Calculated properties

intermetallic MgHfZnSn in Pmmm, No. 47 / r2SCAN / V_zz(Mg) 1.59 ×10²¹ V/m² / quadrupole asymmetry parameter for magnesium 0.54 / magnitude of the Mg quadrupole coupling constant 7.65 MHz / highest pure quadrupole resonance frequency of magnesium 2.18 MHz / V_zz(Hf) -4.71 ×10²¹ V/m² / quadrupole asymmetry parameter for hafnium 0.84
intermetallic LaTl2Sn in P4/mmm, No. 123 / r2SCAN / interband imaginary permittivity ε″ at 0.5 eV 76 / interband imaginary permittivity ε″ at 0.75 eV 65 / interband imaginary permittivity ε″ at 1 eV 39 / interband imaginary permittivity ε″ at 1.25 eV 32 / interband imaginary permittivity ε″ at 1.5 eV 28 / interband imaginary permittivity ε″ at 2 eV 17
Sr2Ni3AgAs4 in P-4m2 / r2SCAN / wavelength of the reflectance dip 480 nm / R at the reflectance dip 22 %
intermetallic Hf3FeIr2 in Cmmm, No. 65 / r2SCAN / minimum Hf–Fe interatomic distance 2.77 Å / minimum Hf–Ir interatomic distance 2.79 Å
intermetallic NiCu3Zn4 in P4/mmm, No. 123 / r2SCAN / CIELAB lightness 83 / CIELAB a* (+ red, − green) 11 / b* coordinate in CIELAB colour space 11 / chroma in the CIE L*a*b* colour space 16
francium thallium bismuth iodide (Fr2TlBiI6) in Fm-3m, No. 225 / r²SCAN + SOC / VB spin splitting 0.00 meV / valence-band spin-splitting constant 0.00 eV Å / conduction band spin-splitting energy 0.00 meV / k-linear conduction-band spin-splitting coefficient 0.00 eV Å
intermetallic Sr5Pd2 in C2/c, No. 15 / r2SCAN / minimum Sr–Pd interatomic distance 3.07 Å
iron palladium telluride (FePd2Te6) in C2/m, No. 12 / r²SCAN+rVV10 / Fe 3d partial density of states at the Fermi level per eV per Fe atom 0.99 / Pd 4d partial density of states at the Fermi level per eV per Pd atom 0.28 / Te 5s partial density of states at the Fermi level per eV per Te atom 0.027 / Te 5p partial density of states at the Fermi level per eV per Te atom 0.44
Li2Ni(PO4)2 in Cm, No. 8 / HSE06 / size of the largest magnetic moment inside any nickel atomic sphere 1.83 μ_B / size of the largest magnetic moment inside any oxygen atomic sphere 0.42 μ_B
hafnium nickel carbide (Hf2NiC) in Cmcm, No. 63 / r2SCAN / heat of formation -0.75 eV atom⁻¹
intermetallic HfTiNb3 in Cmcm, No. 63 / r2SCAN / Hf 5d partial density of states at the Fermi level per eV per Hf atom 1.20 / Ti 3d partial density of states at the Fermi level per eV per Ti atom 1.37 / Nb 4d partial density of states at the Fermi level per eV per Nb atom 1.29
lithium tantalum hydride (LiTaH4) in P4/mmm, No. 123 / r2SCAN / heat of formation -0.28 eV atom⁻¹
intermetallic CaPd4In2Sn in R-3m, No. 166 / r2SCAN / computed band gap with SOC 0.00 eV
La2Pd3Zn6 in P-62m / r2SCAN / CIELAB lightness 84 / CIELAB a* (+ red, − green) -1 / b* coordinate in CIELAB colour space 6 / chroma in the CIE L*a*b* colour space 6
intermetallic Ta4Mo3Cr in P4/mmm, No. 123 / r2SCAN / computed band gap E_g 0.00 eV
scandium iron silicide (Sc2FeSi2) in P4/mbm, No. 127 / r2SCAN / distance between nearest silicon atoms 2.42 Å / minimum Fe–Si interatomic distance 2.46 Å / minimum Sc–Si interatomic distance 2.68 Å
Sc8In in I4/mmm / r2SCAN / Sc 3d orbital occupancy per atom 1.8 / band center ε_3d − E_F of occupied Sc states -0.95 eV / In 5s orbital occupancy per atom 1.3 / band center ε_5s − E_F of occupied In states -5.81 eV / In 5p orbital occupancy per atom 3.0 / band center ε_5p − E_F of occupied In states -1.91 eV
Cs2TaBr2Cl4 in I4/mmm, No. 139 / HSE06 / size of the largest magnetic moment inside any tantalum atomic sphere 0.56 μ_B
intermetallic LaAu4Zn2 in I4/mmm, No. 139 / r2SCAN / interband imaginary permittivity ε″ at 0.5 eV 59 / interband imaginary permittivity ε″ at 0.75 eV 38 / interband imaginary permittivity ε″ at 1 eV 26 / interband imaginary permittivity ε″ at 1.25 eV 22 / interband imaginary permittivity ε″ at 1.5 eV 25 / interband imaginary permittivity ε″ at 2 eV 20
MgCoSn2V3(PO4)6 in P1 / r²SCAN+U / magnitude of the Co quadrupole coupling constant 91.5 MHz / highest pure quadrupole resonance frequency of cobalt 19.3 MHz
CdI2-type ZrSe2 / HSE06 / computed band gap E_g 0.96 eV; vs observed: optical gap 1.2 eV (nominal composition, actually Se-deficient, optical measurements)
potassium neptunium chloride (K3NpCl7) in Cm, No. 8 / r²SCAN+U / computed band gap E_g 2.05 eV
intermetallic LaAu3Al3 in Pmmn, No. 59 / r2SCAN / C44 22.9 GPa / C55 28.5 GPa / C66 67.1 GPa
BiInS3 in P21/m / r²SCAN+rVV10 / V_zz(Bi) 11.8 ×10²¹ V/m² / quadrupole asymmetry parameter for bismuth 0.34 / magnitude of the Bi quadrupole coupling constant 121 MHz / highest pure quadrupole resonance frequency of bismuth 19.9 MHz / V_zz(In) 3.50 ×10²¹ V/m² / quadrupole asymmetry parameter for indium 0.60
calcium copper fluoride (CaCuF5) in C2/c, No. 15 / r2SCAN / net spin moment 0.00 μB per atom
FeSeS in Pmn21 / r²SCAN shifted to the HSE06 gap / computed onset–gap separation (E_onset − E_gap) 0.43 eV / photon energy at which the direct absorption coefficient reaches 10 μm⁻¹ 2.37 eV / direct absorption coefficient at 589 nm 0.00 per μm / η_max of an ideal 0.5 μm thick solar cell (direct transitions only) 12.7 %
potassium holmium yttrium selenide (K2HoYSe4) in P2/m, No. 10 / r²SCAN+rVV10 shifted to the HSE06 gap (remark: 4f levels left out) / computed onset–gap separation (E_onset − E_gap) 0.82 eV / photon energy at which the direct absorption coefficient reaches 10 μm⁻¹ 3.64 eV / direct absorption coefficient at 589 nm 0.00 per μm / η_max of an ideal 0.5 μm thick solar cell (direct transitions only) 0.8 %
intermetallic Hf11Ga10 in I4/mmm, No. 139 / r2SCAN / Hf 5d orbital occupancy per atom 3.0 / band center ε_5d − E_F of occupied Hf states -1.96 eV / Ga 4s orbital occupancy per atom 1.0 / band center ε_4s − E_F of occupied Ga states -6.79 eV / Ga 4p orbital occupancy per atom 2.4 / band center ε_4p − E_F of occupied Ga states -2.69 eV
yttrium magnesium rhodium oxide (Y2MgRhO6) in P21/c, No. 14 / r2SCAN / formation energy relative to the convex hull 20 meV/atom / cohesive energy of the solid 6.06 eV atom⁻¹ / theoretical density 5.88 g/cc
C16H22N4NiO10S2 in P-1, No. 2 / r²SCAN+rVV10 / minimum N–Ni interatomic distance 2.04 Å
thallium bismuth vanadium chloride (TlBiVCl6) in P-31c, No. 163 / r²SCAN+U+rVV10 shifted to the HSE06 gap / n(E ⊥ c) at 589 nm 2.03 / refractive index n_c at 589 nm 1.99
Ti10Sn6Sb in P-31m / r2SCAN / Ti 3d partial density of states at the Fermi level per eV per Ti atom 0.87 / Sn 5s partial density of states at the Fermi level per eV per Sn atom 0.003 / Sn 5p partial density of states at the Fermi level per eV per Sn atom 0.059 / Sb 5s partial density of states at the Fermi level per eV per Sb atom 0.001 / Sb 5p partial density of states at the Fermi level per eV per Sb atom 0.056